First-principles data

crystal; system; method; remark; min. Si-Ni bond distance [Å]; longest Si–Ni bond length [Å]; r(Si-Si) [Å]; Si–O bond length to the adsorbate [Å]
clean NiSi(010) slab (Miller indices referred to the Pnma cell with b shortest); "surface Si atom (bonded to 4 Ni and Si, and to O of the adsorbate; 0.1 Å above the adsorbate-free surface's top heavy atom) beside intact adsorbed SOCl2, at a coverage of 0.89/nm²"; r2SCAN+rVV10; "the thin slab distorts; the surface is metastable, as it has a lower form; at best metastable, as a reacted form is lower"; 2.27; 2.41; 2.48; 1.74